With GGA-PBEsol, we obtain for ordered YAs<sub>0.5</sub>P<sub>0.5</sub> (space group No. 123) a transverse speed of sound in a polycrystal of 3.374 km/s and an elastic Debye temperature of 391.8 K.
Calculations on L10 PdPt with PET-OMAD-S (machine-learned potential) yield a transverse speed of sound in a polycrystal of 1.812 km/s and an elastic Debye temperature of 248.9 K.
With GGA-PBEsol, we obtain for BaAlGeH (space group P3m1) (-2% biaxial strain in the (0001) plane) a transverse speed of sound in a polycrystal of 2.905 km/s and an elastic Debye temperature of 351.0 K.
With GGA-PBEsol, we obtain for Pb2SeS (space group P4/mmm) a transverse speed of sound in a polycrystal of 1.953 km/s and an elastic Debye temperature of 215.3 K.